Simulation summary

r2SCAN+rVV10 gives Sc$_{2}$Al$_{5}$Si (#123) a formation energy from the elements of -0.43 eV per atom.